compound  symmetry  case  theory  remark  semilocal electron affinity [eV]  semilocal ionisation energy [eV]  experimental value
BiInSe3  R3m  (0001)-oriented surface  r2SCAN+rVV10  from the mean of two unlike faces  4.77  5.63  -
2H-AgCoO2  P63/mmc  (10-10) surface  r2SCAN+rVV10  -  4.33  5.42  -
BaCu2O2  I4_1/amd  (100)-oriented surface  r2SCAN meta-GGA  -  1.88  3.48  -
KNbSBr4  C2  (100)-oriented surface  r2SCAN+rVV10  -  5.32  7.13  -
Er3CuSiS7  P63  (10-10) surface  r2SCAN+rVV10  4f levels left out  3.78  5.91  -
TlInS2-III  -  (0001)-oriented surface  r2SCAN+rVV10  -  3.65  4.10  -
SrPO3F  P2_1/c  (001)-oriented surface  r2SCAN meta-GGA  about 0.5 eV less on a face of like energy  1.29  7.50  -
TlSnBr2F  Imm2  (010)-oriented surface  r2SCAN+rVV10  -  3.47  6.66  -
KBO2  R-3c  (01-12)-oriented surface  r2SCAN+rVV10  about 1.4 eV more on a face of like energy  -0.32  4.52  -
Al2Si2O7  C2/c  (11-1)-oriented surface  r2SCAN+rVV10  -  2.36  8.42  -
LiInSnO4  Imma  (110) surface  r2SCAN+rVV10  -  3.71  6.58  -
monoclinic AlNbO4  C2/m  (001)-oriented surface  r2SCAN+rVV10  -  3.56  7.59  -
CdZn3Se4  P-43m  (110)-oriented surface  r2SCAN+rVV10  -  4.38  5.95  -
Sc2GeO5  C2/c  (100) surface  r2SCAN meta-GGA  about 0.8 eV more on a face of like energy  1.94  6.91  -
BaSrCaMoO6  F-43m  (100)-oriented surface  r2SCAN+rVV10  from the mean of two faces 0.3 eV apart; about 0.6 eV more on a face of like energy; the crystal distorts in a learned potential  2.77  5.24  -
Ca6TiO8  Fm-3m  (100)-oriented surface  r2SCAN meta-GGA  from the mean of two faces 0.4 eV apart  0.87  4.90  -
TlScO2  Pmmn  (001)-oriented surface  r2SCAN+rVV10  -  3.83  4.63  -
rhombohedral K2Sn2O3  -  (0001)-oriented surface  r2SCAN+rVV10  the crystal distorts in a learned potential  1.35  2.66  -
BaTaO2N  P4/mmm  (201)-oriented surface  r2SCAN+rVV10  -  3.33  4.03  -
ilmenite-type ZnMnO3  -  (0001)-oriented surface  r2SCAN+rVV10  -  4.06  6.15  -
trirutile MgTa2O6  -  (110)-oriented surface  r2SCAN meta-GGA  -  4.46  7.86  -
SrO2  Pnma  (201)-oriented surface  r2SCAN+rVV10  -  0.74  3.77  -
K4Hf5O12  P-3m1  (10-11)-oriented surface  r2SCAN+rVV10  about 0.7 eV more on a face of like energy  1.46  5.16  -
CdZn3S4  P-43m  (110)-oriented surface  r2SCAN+rVV10  -  3.96  6.30  -
Ba5Nb4O15  P-3m1  (0001) surface  r2SCAN+rVV10  -  2.04  5.24  -
Bi2Sn2Te5  P-3m1  (0001)-oriented surface  r2SCAN+rVV10  -  4.26  4.84  -
Bi5Nb3O15  Pnc2  (100)-oriented surface  r2SCAN+rVV10  from the mean of two faces 0.6 eV apart; the crystal distorts in a learned potential  3.51  5.22  -
Ba2ZnSi2O7  C2/c  (110)-oriented surface  r2SCAN+rVV10  about 2.9 eV less on a face of like energy  2.03  6.78  -
BaPbO2  C2/c  (001)-oriented surface  r2SCAN+rVV10  -  1.31  3.32  -
BN  F-43m  (110) surface  r2SCAN+rVV10  about 0.6 eV less on a face of like energy  2.29  7.25  BN (cubic, F-43m): electron affinity -0.3 eV
Ho2Mn2O7  Fd-3m  (110)-oriented surface  r2SCAN+rVV10  4f levels left out  4.39  6.23  -
CaLaMgTaO6  Pc  (010)-oriented surface  r2SCAN+rVV10  -  2.21  6.92  -